compound  space group  system  theory  calculated smallest direct gap [eV]  experiment
ZnO  #108  -4.5% (110) biaxial strain, out-of-plane dimension fixed  DD-r2SCANH  3.550  unstrained ZnO (P63mc): band gap = 3.2 eV (bulk)
SrMgO2  #129  -  DFT (r2SCAN)  3.970  -